DFT results

| Compound | Space group | Theory | Bulk modulus K [GPa] | observed |
|---|---|---|---|---|
| aluminum nitride | P-6m2 | rev-vdW-DF2 | 104 | AlN (wurtzite, P63mc): bulk modulus 211 GPa |
| HfTiN2 | P4/mmm | GGA-PBE | 269 | - |